formula	symmetry	case	measured	functional	calculated band gap [eV]
scandium aluminum oxide (ScAlO3)	I4/mcm	-	-	DFT-PBEsol	2.73
ordered Si1.5Ge0.5C	I-4m2	biaxial ε_∥ = -1.5%, (001) plane	-	DFT (LDA)	0.00
BiPO4	Cmcm	-	BiPO4 (phase not stated): band gap = 4.2 eV (approximate value)	PBE0@PBE	5.93
SiMo4Ge7	Pm	+1% biaxial strain in the (001) plane	-	rev-vdW-DF2	0.00
manganese telluride (MnTe)	Cmcm	-	MnTe (NiAs type, P63/mmc): band gap = 1.3 eV	MS2	0.00
CdZn3S2Se2	P3m1	at p = 8 GPa	-	r²SCAN+D4	1.45
NaLaTi2O6	P4/mmm	+1% biaxial strain in the (110) plane	-	DFT-r2SCAN	2.38
hafnium tantalum carbide (HfTaC2)	P-4m2	biaxial ε_∥ = -2%, (100) plane	-	DFT-PBE	0.00